| Compound | System | Functional | Remark | Result |
|---|---|---|---|---|
| the reaction SiHI2* → SiI2* + H* on Si-terminated ZrSi2(021) (axes c < a < b) | - | optB88-vdW//rev-vdW-DF2 | the same calculation in rev-vdW-DF2 missed its lab check | activation barrier from the adsorbed reactant 0.49 eV |
| dissociation of adsorbed SiHCl<sub>2</sub> into SiCl<sub>2</sub>* and H* on Si-terminated t-MoSi<sub>2</sub>(112) (tetragonal) | - | r2SCAN+rVV10//rev-vdW-DF2 | the same calculation in rev-vdW-DF2 missed its lab check | activation barrier from the adsorbed reactant 0.70 eV |
| elementary step CH<sub>3</sub>CH(CH<sub>3</sub>)NCH<sub>2</sub>* → CH<sub>3</sub>CH(CH<sub>3</sub>)NCH* + H* at the Al/Ni-terminated (110) surface of NiAl | - | rev-vdW-DF2 | this method missed its lab check | activation barrier from the adsorbed reactant 0.39 eV; energy of the transition state relative to the gas-phase reactant -0.84 eV |
| the reaction SiH2F* → SiHF* + H* on Mo(111) | - | optB88-vdW//rev-vdW-DF2 | the same calculation in rev-vdW-DF2 missed its lab check | activation barrier from the adsorbed reactant 0.31 eV |
| the reaction Ti(Cp)* → Ti(cyclo[CCHCHCHCH])* + H* on Si-terminated C54-TiSi2(111) | - | RPBE//rev-vdW-DF2 | the barrier may be too low, as DFT didn't follow the whole path | activation barrier from the adsorbed reactant 2.12 eV |
| reaction Al(CH3CH(CH2)CH3)(EtCp)* → Al(EtCp)* + CH3CH(CH2)CH3* on Al/Ir-terminated IrAl(110) | - | rev-vdW-DF2 | this method missed its lab check; a much lower path may exist | activation barrier from the adsorbed reactant 1.67 eV |
| loss of one H atom from adsorbed CH2C(O)CHCCHC to the Ru(0001) surface, leaving CHC(O)CHCCHC* and H* | - | r2SCAN+rVV10//rev-vdW-DF2 | the same calculation in rev-vdW-DF2 missed its lab check | activation barrier from the adsorbed reactant 0.80 eV |
| Co(C<sub>2</sub>H<sub>5</sub>)Cl* dissociation into CoCl* and C<sub>2</sub>H<sub>5</sub>* on Co(0001) | - | RPBE//rev-vdW-DF2 | - | activation barrier from the adsorbed reactant 0.56 eV |
| reaction OH* → H* + O* on Al-terminated RuAl(100) precovered with 20.5 O per nm² | lateral cell area: 1.07 nm² | rev-vdW-DF2 | this method missed its lab check on clean surfaces' barriers; the surface itself rearranges; the layer rearranges into a higher form than its reference, and a lower one may exist; an adsorbed state may be short-lived; the layer has a lower arrangement that the search missed; the barrier may be too high, as the path starts above the reactants' lowest state; the saddle has no imaginary mode on a rigid slab; may include a further rebuilding of the surface | activation barrier from the adsorbed reactant 2.80 eV |
| elementary step Mo(NH<sub>2</sub>)F<sub>4</sub>* → Mo(NH)F<sub>4</sub>* + H* on β-Mo<sub>2</sub>N(001) (Mo/N termination) | - | RPBE//rev-vdW-DF2 | - | activation barrier from the adsorbed reactant 1.35 eV |
| reaction Al(MeCp)Cl* → AlCl* + (MeCp)* on Al/Sc-terminated Al3Sc(111) | - | RPBE//rev-vdW-DF2 | the saddle is mainly another motion than the bond's breaking | activation barrier from the adsorbed reactant 0.30 eV |
| dissociation step *CH<sub>2</sub>NH<sub>2</sub> → *CH<sub>2</sub> + *NH<sub>2</sub> on the (100) facet of CoSi terminated by both Co and Si | - | rev-vdW-DF2 | this method missed its lab check | activation barrier from the adsorbed reactant 1.01 eV |